Simulation summary

When the gas-phase protolysis Sn(OH)Cl + H2O → Sn(OH)2 + HCl is calculated with PW6B95-D3(BJ)//ωB97X-D3(BJ), the enthalpy of reaction at 298 K is 68.4 kJ mol⁻¹.

We ran RPBE-D3//r2SCAN+rVV10 on SiBr4 adsorbed on the clean m-ZrO2(-111) surface (molecular adsorption, coverage 0.75 nm⁻²) (remark: not checked against measurements; at best metastable, as a reacted form is lower in r2SCAN+rVV10) and found that its adsorption energy E_ads (negative = exothermic) is -0.68 eV.

When a surface Zn atom (bonded to 4 O; 1.3 Å below the adsorbate-free surface's top heavy atom; one of 3 alike) beside reacted ZnEt2 (split into C2H5Zn (on O) and C2H5 (on Zn)) on (0001)-oriented wurtzite-phase ZnO, surface-hydroxylated to 5.6 bridging OH groups/nm² (0.92 nm⁻² coverage) is calculated with HSE06 ΔSCF on r2SCAN+rVV10 geometries (remark: its lab check passed, but had no case like this; the slab has an unscreened polarization field; the slab's own field lowers the top's lines by roughly 0.2 eV against the substrate's; other products may be lower), the Zn 2p3/2 binding energy shift relative to the substrate peak is 0.69 eV.

When Se_N at an a-type edge threading dislocation in gallium nitride (GaN) (space group No. 186) (Burgers vector 1/3⟨11-20⟩, line along [0001], glide plane (1-100), core structure: 8 ring, one defect per 10.4 Å of line) is calculated with r²SCAN, the shortest interatomic distance from Se in the bulk crystal (charge state +1) is 2.32 Å and the Löwdin atomic charge on Se in the bulk (q = +1) is 0.02 e.

We ran HSE06 at r2SCAN's lattice on the complex formed by substitutional C on the O site and substitutional Zn on the Al site (C_{O}–Zn_{Al}) in corundum (alumina) (charge +2, C1 symmetry, local vibrational mode: the 2nd highest of 2, an asymmetric O-C-O stretch) (remark: its lab check passed, but had no case like this) and found that its harmonic wavenumber is 1000 cm^-1.

We ran RPBE on r2SCAN geometries on Ru diffusing by the vacancy mechanism in Mo3Al (space group No. 223) (Mo-site substitutional–vacancy pair, vacancy also on the Mo site) (remark: not checked against measurements; an upper bound; activation energies built on it missed their lab check) and found that its activation energy for migration in the [001] direction is 3.14 eV, its upper-bound activation energy for migration in three dimensions is 3.25 eV and its E_saddle,max (solute hops) − E_min (solute–vacancy pair) is 2.90 eV.

When a Ga atom (neighbours O at 1.81, 1.86, 1.87 and 1.92 Å; nearest metal Ga at 3.04 Å; 4.73 Å from the defect) at an O vacancy holding one H (charge 0; as H on metal; the missing O was bonded to 1 Ga and 3 Zn; nearest metals Zn at 1.8 Å, Zn at 1.9 Å, Ga at 1.9 Å, Ga at 2.9 Å and Zn at 3.0 Å) in amorphous gallium-zinc oxide (1:1 Ga:Zn) is calculated with r²SCAN (remark: a learned potential made the glass; it may ionize in a larger cell; this form is never the stable one in HSE06), the integrated s spin density within the atom's PAW sphere is 0.007 electrons, the p-projected spin density integrated over the atomic PAW sphere is 0.002 electrons and the d-orbital spin population in the atom's PAW sphere is 0.001 electrons.

When N-doped m-ZrO2 (P21/c), 3.12% of anion sites substituted, with 1.56% compensating O vacancies (in-plane lattice fixed to that of the (111)-oriented polar phase under -2% biaxial strain, own lowest-energy orientation, Zr32O61N2 supercell) is calculated with HSE06 on r2SCAN+rVV10 geometries (remark: not checked against measurements; the monoclinic phase is strongly distorted), the ΔE vs. polar Pca21 film is -13.3 meV per formula unit.

When free-standing monolayer h-BN with a 13-atom hole (the three rings about one B) whose 9 rim atoms each carry one H (in a periodic sheet of 92 atoms) is calculated with r2SCAN+rVV10, the calculated gap between the filled and empty levels at Γ is 5.05 eV.

When oxygen vacancy near the Al2O3/In0.5Ga0.5As(110) interface (4.2 Å into the amorphous Al2O3 from interface 2, the lower (110) face of In0.5Ga0.5As against Al2O3, at a site bonded to 3 Al, Fermi level at the VBM of In0.5Ga0.5As, against O2 molecules) is calculated with HSE06 (remark: one site in one model; not checked against measurements), the ΔH_f (q = +1) is 6.05 eV and the ΔH_f (q = 0) is 6.47 eV.

We ran HSE06 on interstitial O in amorphous In-Zn oxide (In:Zn = 1:2) (at a site where it rests at charge 0 as a peroxide ion, with O bonded to Zn at 1.97 Å, Zn at 2.08 Å, and O bonded to In at 2.13 Å, In at 2.23 Å, Zn at 2.42 Å) (remark: a learned potential made the glass; not checked against measurements, and a related check on crystals missed; one site in one model; includes a lasting rearrangement of the glass) and found that its (0/-2) transition level above the valence band is 1.49 eV.

We ran HSE06 on r2SCAN geometries on an O atom (bonded to 3 In and 1 Zn; 3.07 Å from the defect) at an O vacancy (charge +2; the missing O was bonded to 3 In; nearest metals In at 2.1 Å, In at 2.5 Å, In at 2.8 Å, Zn at 3.0 Å and Zn at 3.3 Å) in amorphous indium-zinc oxide (2:1 In:Zn) (remark: such values missed their lab check; a learned potential made the glass; includes a lasting rearrangement of the glass) and found that its ¹⁷O QCC (C_Q) is 5.35 MHz.

When the reaction PtCl2(CO)2* → PtCl2(CO)* + CO* on Si-terminated PtSi(011) (axes b < a < c) precovered with 3.8 N(CH3)2 per nm² (A = 1.58 nm²) is calculated with rev-vdW-DF2 (remark: this method missed its lab check on clean surfaces' barriers; any barrier to entering the layer is left out; DFT didn't follow the whole path), the transition-state energy relative to the gas-phase reactant is -0.44 eV.

When a single Mn adatom on Os(0001) is calculated with PBEsol (remark: the same calculation in r2SCAN+rVV10 missed its lab check on metal adatoms), the adsorption energy relative to the free atom (negative = bound) is -4.232 eV.

When AlI3* on Al/Rh-terminated RhAl(110) with Rh* preadsorbed at 15.8 nm⁻² (A = 1.01 nm²) is calculated with rev-vdW-DF2 (remark: the surface itself rearranges; a bond is so stretched that an adsorbate may be little more than its pieces; an adsorbed state may be short-lived; it may split as it lands; a ligand has nearly left the adsorbed molecule), the Bader charge on the adsorbate (net) is 1.16 e, the adsorption-induced work function change is -0.32 eV and the highest adsorbate normal-mode frequency (harmonic approximation) is 421 cm^-1.

We ran HSE06 on the complex formed by substitutional Mg on the Hf site and substitutional Y on the Zr site (Mg_{Hf}–Y_{Zr}) in HZO (HfZrO4) (space group No. 7) (ordered phase of the alloy, minimum-energy defect configuration at each q) (remark: not checked against measurements) and found that its formation energy change ΔE_form at the VBM for defect charge -1 and a -1.5% hydrostatic change in cell volume is 145 meV, its formation energy change ΔE_form at the VBM for defect charge -1 and a +1.5% hydrostatic change in cell volume is -158 meV, its change in defect formation energy at -2% biaxial strain in the (001) plane for charge state -1, with the Fermi level at the VBM is 189 meV, its change in defect formation energy at +2% biaxial strain in the (001) plane for charge state -1, with the Fermi level at the VBM is -317 meV, its formation energy change ΔE_form at the VBM for defect charge -1 (uniaxial stress ∥ [100], -1% strain) is -15 meV and its formation energy change ΔE_form at the VBM for defect charge -1 (uniaxial stress ∥ [100], +1% strain) is 1 meV.